{"formula": "Mg2ScOsO6", "sg": "R3", "xc": "r2SCAN", "formation energy [eV per atom]": -2.54}